When dissociative ionization of gaseous O3 into O2 + O⁺ + 2 e⁻ by electron impact (parent molecule: ozone) is calculated with r²SCAN-D4//ωB97X-D3(BJ) (remark: the double hybrid and the other functionals disagree), the thermochemical threshold at 0 K is 14.58 eV.

When interstitial H near the interface of amorphous Al2O3 on amorphous InGa3Zn2O8 (0.6 Å into the amorphous InGa3Zn2O8 from interface 1, bonded to 1 O at charge +1, bonded to 1 Zn at charge -1) is calculated with HSE06 (remark: one site in one model; its depth differs with its charge; this method missed its lab check), the effective correlation energy U (negative for negative-U behavior), charge state 0 is -4.03 eV.

When MoOF4 adsorbed on a full inhibitor layer of acetylacetone (enol) (bound by Hacac + NH2* → C5H7O2* + NH3; 3.4 per nm²) on amorphous Si3N4 film surface with NH2 and NH site densities of 4.3 and 4.3 nm⁻², respectively (surface cell area 1.16 nm², p = 10 Pa) is calculated with transition-state theory on rev-vdW-DF2//r²SCAN+rVV10 (remark: not checked against measurements; one patch of a glass that a learned potential made; the slab has a lower form; with estimated vibrations), the log10 of the equilibrium fractional coverage of the molecular (non-dissociated) precursor state at 400 °C, ignoring its reactions is -4.1.

We ran HSE06 on an O atom (bonded to 2 Si at 1.61 to 1.62 Å with an angle of 159°; 3.5 Å from the defect's centre; 0.2 Å into the Si from the interface) at a Si dangling bond (backed by three O) (charge 0; spin moment 1 μB; 2.6 Å into the amorphous SiO2 from the interface) in a stack of SiO2 on Si(001) (model 2) (remark: one small model of the interface) and found that its ground-state intrinsic atomic orbital charge q_IAO of O is -0.91 e.